Calculated properties

r2SCAN+rVV10 predicts that BrClPu [P3m1, #156] has a Pu 6d PDOS at EF (states/eV/Pu atom) of 0.026, a Pu 5f PDOS at EF (states/eV/Pu atom) of 1.30, a Br 4p PDOS at EF (states/eV/Br atom) of 0.024 and a Cl 3p PDOS at EF (states/eV/Cl atom) of 0.021.
r2SCAN+rVV10 predicts that K10Po4Se [I4/m] has an average volume per atom of 45.2 Å3/atom.
r2SCAN predicts that CsSb(PO4)2 [R-3] has a hole effective mass in the ab plane of 4.9 m0 and a hole mass parallel to the c-axis of 2.6 m0.
r2SCAN gives AlInLa [Immm, #71] a stiffness matrix element C11 of 140 GPa, a stiffness matrix element C12 of 31.3 GPa, a stiffness matrix element C13 of 42.0 GPa, a stiffness matrix element C22 of 75.5 GPa, a stiffness matrix element C23 of 32.4 GPa and a stiffness matrix element C33 of 141 GPa.
r2SCAN predicts that Sc2Ru5InSi2 [P4/mbm] has an unscreened free-electron (Drude) plasma energy of 3.30 eV, a minimum principal-axis bare plasma energy ħω_p,min of 2.17 eV, a lowest plasmon excitation energy of 7.99 eV, a solar absorptivity of the opaque material of 50 %, a luminous transmittance T_lum for a 10 nm thin film of 24 % and a hyperbolic spectral bandwidth Δ(ħω) of 0.00 eV.
r2SCAN gives GaIn3O6 [Ia-3, #206] a modulus of rigidity of 71.9 GPa, an E of 190 GPa, a Poisson's ratio of 0.32, a calculated density of 6.91 g/cc, a K of 177 GPa and a universal elastic anisotropy index of 0.00.
r2SCAN+rVV10 shifted to the HSE06 gap predicts that Rb2MgThSe4 [P2/m] has a refractive index n for 589 nm light polarised almost normal to the a–b plane of 2.30, a b-axis refractive index at 589 nm of 2.43 and an index of refraction at 589 nm along a principal axis tilted 7° from a of 2.46.
r2SCAN+U predicts that TiVO3 [R3c] has an average Bader volume of Ti of 7.2 Å³, an average Bader volume of V of 9.0 Å³ and an average Bader volume of O of 12.0 Å³.
r2SCAN predicts that Co2LaZn9 [I4_1/amd, #141] has a shortest Co–Zn distance of 2.49 Å and a shortest La–Zn distance of 3.27 Å.
r2SCAN predicts that CPTiV [P-3m1, #164] has a CIELAB lightness of 77, an a* of -2, a yellowness (b*) of 9 and a metric chroma C*ab of 9.
r2SCAN predicts that GePd2Y [Pnma, #62] (remark: metallic, and in good metals electrons carry most of the heat) has a Pugh's ratio B/G of 2.78, a longitudinal wave speed cL of 4.70 km/s, a shear wave velocity of 2.31 km/s, an average sound velocity of 2.60 km/s, a Debye temperature (ΘD) of 294 K and a minimum lattice thermal conductivity of 0.75 W/mK.
r2SCAN+rVV10 gives AlBa2OSr [P4/mmm, #123] a Ba 5d PDOS at EF (states/eV/Ba atom) of 0.33, a Sr 4d PDOS at EF (states/eV/Sr atom) of 0.25, an Al 3p PDOS at EF (states/eV/Al atom) of 0.72 and an O 2p PDOS at EF (states/eV/O atom) of 0.003.
r2SCAN predicts that Mo3Nb4V [Pmmm, #47] has an average Bader volume of Nb of 15.8 Å³, an average Bader volume of V of 13.3 Å³ and an average Bader volume of Mo of 18.6 Å³.
r2SCAN predicts that HfNb3 [Cmcm, #63] has a bare plasma frequency ωpl of 5.10 eV, an RMS Fermi velocity of 3.90 ×10⁵ m/s, a figure of merit ρ0λ of 8.20 ×10⁻¹⁶ Ω m², a lowest plasma frequency ωp of 4.84 eV, a largest intraband plasma frequency of 5.27 eV and a resistivity–mean free path product along the best axis of 7.65 ×10⁻¹⁶ Ω m².
r2SCAN gives Ag5Al3Ba2 [Ibam, #72] a formation energy from the elements of -0.20 eV per atom.
r2SCAN predicts that Cs2O12OsU3 [R-3m, #166] has a N(EF) including spin-orbit coupling of 0.48 per eV per atom.
r2SCAN predicts that AgGe2P4Si [Fmm2, #42] has a CIELAB lightness of 67, an a* of 1, a yellowness (b*) of -2 and a metric chroma C*ab of 3.
r2SCAN gives Cr2OSe [P21/m] a stiffness matrix element C44 of 8.8 GPa, a stiffness matrix element C55 of 45.9 GPa, a stiffness matrix element C66 of 9.9 GPa, a stiffness matrix element C15 of -10.4 GPa, a stiffness matrix element C25 of -20.2 GPa and a stiffness matrix element C35 of -25.7 GPa.
r2SCAN+U shifted to the HSE06 gap gives F3Fe2O [Amm2, #38] a calculated E_onset − Eg of 1.89 eV, a photon energy hν at the 10 per micron onset of direct absorption of 3.33 eV, a direct contribution to the absorption coefficient at 589 nm of 0.00 per μm and a photovoltaic efficiency limit of a 0.5 μm film from direct optical transitions of 0.9 %.
r2SCAN predicts that Cu2F7RbTl2 [I4/mmm, #139] has a net magnetization of 0.00 μB/atom.
r2SCAN gives Fe3Ge [Pm-3n, #223] a Fe 3d PDOS at EF (states/eV/Fe atom) of 0.30, a Ge 4s PDOS at EF (states/eV/Ge atom) of 0.027 and a Ge 4p PDOS at EF (states/eV/Ge atom) of 0.23.
r2SCAN predicts that PtRhSr2Zn6 [Fm-3m, #225] has a small-sphere absorption in water over the 400–700 nm range of 14 μm²/μm³ and a small-sphere absorption in water over the 700–1350 nm range of 11 μm²/μm³.
r2SCAN shifted to the HSE06 gap with spin–orbit coupling gives CaCl4F4Pb3 [P4mm, #99] a photon energy hν at the 1 per micron onset of direct absorption of 4.64 eV, a calculated E_onset − Eg of 0.24 eV, a photon energy hν at the 10 per micron onset of direct absorption of 4.83 eV, a direct contribution to the absorption coefficient at 589 nm of 0.00 per μm and a photovoltaic efficiency limit of a 0.5 μm film from direct optical transitions of 0.0 %.
r2SCAN predicts that Au4Ge4Y3 [Immm, #71] has a small-sphere absorption in water over the 400–700 nm range of 11 μm²/μm³ and a small-sphere absorption in water over the 700–1350 nm range of 5.0 μm²/μm³.